First-principles data

At the r2SCAN+U level, CoPO4·H2O (C2/c) shows a density of 3.33 g/cm³.
According to DFT (r2SCAN), Mo3Cs3Se4 (P6_3/m) has a density of 4.36 g/cm³, an energy above competing phases of 45 meV/atom, a cohesive energy of 3.86 eV/atom and a states at Fermi level of 0.04 per eV per atom.